Calculated properties

CsHgSbTe3 in Pmn21; r²SCAN; mass per unit volume: 5.38 g/cc; ΔE vs. competing phases: 40 meV atom⁻¹; cohesive energy: 2.24 eV per atom
Al1 Cu1 Hg1 S4 Zn1 in I4̄, No. 82; r2SCAN+rVV10; mass per unit volume: 5.00 g/cc; ΔE vs. competing phases: 20 meV atom⁻¹; cohesive energy: 3.58 eV per atom
Ca2Hf2TiSn3O14 in Cc; r²SCAN; mass per unit volume: 6.54 g/cc; ΔE vs. competing phases: 18 meV atom⁻¹; cohesive energy: 6.11 eV per atom
YZnGe in P63/mmc; r²SCAN; mass per unit volume: 6.24 g/cc; ΔE vs. competing phases: -68 meV atom⁻¹; cohesive energy: 3.93 eV per atom; electronic DOS g(E_F): 0.18 per eV per atom
La1 Pd1 Si3 in I4mm, No. 107; r²SCAN; mass per unit volume: 5.95 g/cc; ΔE vs. competing phases: 5 meV atom⁻¹; cohesive energy: 5.13 eV per atom; electronic DOS g(E_F): 0.25 per eV per atom
GeSiSb in R-3m; r2SCAN+D4; mass per unit volume: 4.65 g/cc
Ba16CuZn3Ga4N16 in P-1; optB86b-vdW; mass per unit volume: 5.56 g/cc; ΔE vs. competing phases: 35 meV atom⁻¹; electronic DOS g(E_F): 0.25 per eV per atom
Cu5 O8 V2 in P4̄, No. 81; r2SCAN+U; mass per unit volume: 4.96 g/cc; ΔE vs. competing phases: 31 meV atom⁻¹; electronic DOS g(E_F): 0.26 per eV per atom
N7 P3 Sb2 in C2/c, No. 15; r²SCAN; mass per unit volume: 5.08 g/cc; cohesive energy: 4.27 eV per atom
Hg2 Ni3 O8 Te1 in P4₃32, No. 212; r2SCAN+U; mass per unit volume: 7.98 g/cc; ΔE vs. competing phases: 10 meV atom⁻¹
In1 Li1 Te2 in P4̄m2, No. 115; r2SCAN+rVV10; mass per unit volume: 4.82 g/cc; ΔE vs. competing phases: 7 meV atom⁻¹; cohesive energy: 3.06 eV per atom; vs lab value: In1 Li1 Te2 (tetragonal, I-42d): density = 4.87 g/cm³
Ag4 Ba4 K2 Li2 Po3 Te9 in Pmm2, No. 25; r²SCAN; mass per unit volume: 6.14 g/cc; ΔE vs. competing phases: -1 meV atom⁻¹; cohesive energy: 3.22 eV per atom; electronic DOS g(E_F): 0.11 per eV per atom